Calculated properties

[BEEF-vdW] Au2InSn, slab model of the (100) surface, about 8 Å thick ({11-20} on the underlying hexagonal axes) (remark: doubtful): density of states N(E) averaged over approximately E_F ± 0.2 eV = 0.464 states/eV per atom
[r2SCAN] LaY2In3 [P4/mmm, no. 123]: density of states N(E) averaged over approximately E_F ± 0.2 eV = 0.485 states/eV per atom
[WC] SrCuGe [P-6m2, no. 187]: density of states N(E) averaged over approximately E_F ± 0.2 eV = 0.597 states/eV per atom, average v_F = 4.905 10⁵ m/s
[PBEsol] LaAg3Al [I4mm, no. 107], (100) facet, 4.3 Å film (remark: doubtful): density of states N(E) averaged over approximately E_F ± 0.2 eV = 0.902 states/eV per atom
[PBEsol] TaNbW4 [P-3m1]: density of states N(E) averaged over approximately E_F ± 0.2 eV = 0.426 states/eV per atom
[HSE06] La4AgAl [P4/mmm, no. 123], (101) facet, 10.9 Å film: density of states N(E) averaged over approximately E_F ± 0.2 eV = 0.874 states/eV per atom
[r2SCAN] BaCuSn [P4/nmm, no. 129], (100) facet, 9.4 Å film (remark: doubtful): density of states N(E) averaged over approximately E_F ± 0.2 eV = 0.630 states/eV per atom
[HSE06] La6Sn3O2 [I4/mmm, no. 139], (101) facet, 4.8 Å film: density of states N(E) averaged over approximately E_F ± 0.2 eV = 0.802 states/eV per atom
[PBEsol] Rh7In3 [C2/m, no. 12], (100) facet, 13.7 Å film: density of states N(E) averaged over approximately E_F ± 0.2 eV = 1.323 states/eV per atom
[PBEsol] NiZn13 [C2/m, no. 12], (100) facet, 10.4 Å film: density of states N(E) averaged over approximately E_F ± 0.2 eV = 0.291 states/eV per atom
[r²SCAN+SOC] BaAu3Si [I4mm], (100) surface, 4.7 Å film: density of states N(E) averaged over approximately E_F ± 0.2 eV = 0.571 states/eV per atom
[PBEsol+D3] elemental gallium-III [I4/mmm, no. 139], (110) facet, 6.0 Å film (remark: doubtful): density of states N(E) averaged over approximately E_F ± 0.2 eV = 0.444 states/eV per atom